Computed values

At the ωB97M-V/SMD//B3LYP-D4 level, the aqueous cleavage of the Si-O bond of Si(OSi(OH)3)2F-OSi(OH)3 (a cluster model of SiO2) by OH⁻ (with 3 extra explicit water molecules and 1 M etchant, via an associative route) (remark: this method missed its lab check) shows a Gibbs energy of activation at 25 °C taken as the largest increase from the reactants or any preceding minimum of 56.6 kJ/mol and a log10 of the pseudo-first-order Eyring rate constant per bond in s⁻¹ at 25 °C and 1 mol/L etchant of 2.9. At the transition-state theory on ωB97M-V//r²SCAN+rVV10 level, the reaction Mo(CO)6 → Mo(CO)5* + CO at a full inhibitor layer of 1,2,4-triazole (bound by triazole + NH2* → C2H2N3* + NH3; 3.4 per nm²), less one molecule per cell, on amorphous Si3N4 surface with 4.3 NH2 nm⁻² and 4.3 NH nm⁻² (10 Pa gas pressure, 1.16 nm² cell) (remark: not checked against measurements; its edge-sharing tetrahedra may be unusually reactive; one patch of a glass that a learned potential made; the slab has a lower form; with estimated vibrations) shows a log10(k/s⁻¹) from the adsorbed state at 250 °C of -2.8.